Calculated properties

* A15 V3Au (Pm-3n), +1.2% biaxial strain in the (001) plane: r2SCAN (remark: without LO-TO splitting) highest Γ-point phonon frequency 245 cm⁻¹